DFT results

compound	case	method	remark	result
fluorite-structured BaF2(111) covered by W(110)	-	r²SCAN+rVV10 with HSE06 band edges	-	electron barrier 3.53 eV
Ta2Si on Si(001), with segregated Ga	-	r²SCAN with HSE06 band edges	this method failed its lab check	electron barrier 0.42 eV; hole barrier 0.70 eV
film of ScCu2Ga on O-terminated diamond(111)	-	r²SCAN with HSE06 band edges	this method failed its lab check	electron barrier 4.28 eV; hole barrier 1.02 eV
film of TaNi2(001) on CuPN2(101)	-	r²SCAN+rVV10 with HSE06 band edges	this method failed a lab check: a barrier's change between two metals on one substrate	electron barrier 1.90 eV; hole barrier 1.39 eV
amorphous Y0.7Ga0.3O0.91N0.39/4H-SiC interface	-	r²SCAN with hybrid band edges	a learned potential made the glass; this method failed a lab check: barrier for electrons	electron barrier -0.15 eV
film of Nb4N5 on AlN(000-1)	-	r²SCAN with HSE06 band edges	this method failed its lab check	electron barrier 0.59 eV; hole barrier 5.02 eV
interfacial gallium impurity on silicon lattice sites, CoSi2(001) on Si(001), with half a monolayer of cobalt	sheet concentration of 1.69×10¹⁴ atoms/cm²	r2SCAN meta-GGA	an idealized interface; this method failed its lab check	electron barrier 0.64 eV; hole barrier 0.14 eV
TiTe2/monolayer HfSe2 junction	-	r²SCAN+rVV10 with HSE06 band edges	this method failed a lab check: a barrier's change between two contacts, against spectra	electron barrier 0.313 eV; hole barrier 0.823 eV
film of Nb4N5(100) on YVO4(100)	-	r²SCAN+rVV10 with HSE06 band edges	this method failed a lab check: a barrier's change between two metals on one substrate	electron barrier 0.28 eV; hole barrier 4.17 eV
film of Nb2Se(001) on Ge2As2Te5(0001)	-	r²SCAN+rVV10 with HSE06 band edges	this method failed a lab check: a barrier's change between two metals on one substrate	electron barrier 0.01 eV; hole barrier 0.44 eV
film of Er5Si3 on Si(111), with interfacial As	-	r²SCAN with HSE06 band edges	this method failed its lab check; 4f levels left out	electron barrier 0.32 eV; hole barrier 0.79 eV
film of Pt(100) on InPS4(100)	-	r²SCAN+rVV10 with HSE06 band edges	this method failed a lab check: a barrier's change between two metals on one substrate	electron barrier 2.00 eV; hole barrier 1.47 eV
film of HfSi2 on Si(100), with interfacial Te	-	r²SCAN with HSE06 band edges	this method failed its lab check	electron barrier 0.24 eV; hole barrier 0.88 eV
film of NiGe on InAlAs2(001)	-	r²SCAN with HSE06 band edges	this method failed a lab check: a barrier's change between two contacts on one III–V crystal; this method failed a lab check: a barrier's change between two nitrides or other such compounds on Si or Ge	electron barrier 0.60 eV; hole barrier 0.76 eV
TiN(100)/monolayer antimonene junction	-	r²SCAN+rVV10 with HSE06 band edges	this method failed a lab check: a barrier's change between two contacts, against spectra	electron barrier 0.272 eV; hole barrier 1.197 eV
film of TiGa3 on BAs(001)	-	r²SCAN with HSE06 band edges	this method failed its lab check	electron barrier 1.14 eV; hole barrier 0.62 eV
film of Zr6FeAl2 on 6H-SiC(000-1)	-	r²SCAN with HSE06 band edges	this method failed its lab check	electron barrier 1.94 eV; hole barrier 0.97 eV
film of TaTe4(100) on V2O5(001)	-	r²SCAN+rVV10 with HSE06 band edges	this method failed a lab check: a barrier's change between two metals on one substrate	electron barrier 0.38 eV; hole barrier 2.45 eV
monolayer SnSe2 on Pd(100)	-	r²SCAN+rVV10 with HSE06 band edges	the sheet didn't stay whole; this method failed a lab check: a barrier's change between two contacts, against spectra	electron barrier 0.132 eV; hole barrier 1.303 eV
amorphous P0.9Tb0.1O2.4/GaN interface	-	r²SCAN with hybrid band edges	a learned potential made the glass; this method failed a lab check: barrier for electrons; 4f levels left out	electron barrier 5.172 eV
film of NbC on InAlAs2(110)	-	r²SCAN with HSE06 band edges	this method failed a lab check: a barrier's change between two contacts on one III–V crystal; this method failed a lab check: a barrier's change between two nitrides or other such compounds on Si or Ge	electron barrier 0.15 eV; hole barrier 1.21 eV
IrO2(110)/monolayer GaSe junction	-	r²SCAN+rVV10 with HSE06 band edges	this method failed a lab check: a barrier's change between two contacts, against spectra	electron barrier 2.317 eV; hole barrier 0.671 eV
film of Nd(0001) on RbYS2(10-14)	-	r²SCAN+rVV10 with HSE06 band edges	this method failed a lab check: a barrier's change between two metals on one substrate; 4f levels left out	electron barrier 0.28 eV; hole barrier 2.94 eV
HfNi2Ga on CdSe(000-1)	-	r²SCAN with HSE06 band edges	this method failed its lab check	electron barrier 0.08 eV; hole barrier 1.33 eV